DFT results

Within r²SCAN, Ti4ON (I41md) is found to have a net magnetization of 0.00 Bohr magnetons per atom.
Within r²SCAN, the (211) face of TaZn$_{3}$ (Pm-3m, No. 221) is found to have a surface energy of 2.26 J m⁻².
Within r²SCAN, Nb$_{5}$Os (Cmmm, No. 65) is found to have a bulk modulus B$_{0}$ of 213 GPa.
The (01-12) face of Sc$_{4}$V$_{2}$O$_{9}$ (P-3c1, No. 165) was studied in r2SCAN+U (remark: with the H2O split), where its adsorption energy for H$_{2}$O bound to a cationic metal or metalloid centre equals -1.51 eV and its adsorption energy difference (CO minus H$_{2}$O) at a metal or metalloid cation site equals 0.63 eV.
Within rev-vdW-DF2, NdRhCl (P-3m1) (no spin) is found to have a ρ of 6.10 g/cm3 and a DOS at the Fermi level of 0.146 per eV per atom.
Within PBEsol, Ti2CN (P4/mmm) is found to have a ρ of 5.28 g/cm3, an E$_{compound}$ − E$_{competing}$ phases of -2 meV/atom and a DOS at the Fermi level of 0.31 per eV per atom.
In experiments on TiO2 (rutile, P42/mnm), the mean surface energy is 2.2 J/m² (surface enthalpy). The (110) face of rutile TiO$_{2}$ was studied in r²SCAN, where its surface energy equals 0.61 J m⁻².
Within r²SCAN, the (100) face of CoOs (Pmma, No. 51) is found to have a surface energy of 2.72 J m⁻².